Simulation summary

r²SCAN predicts that Mg₄As₂O (I4/mmm) has an abs(C_Q) for O of 0.534 MHz and a position of the highest-frequency peak in the oxygen NQR spectrum of 0.160 MHz.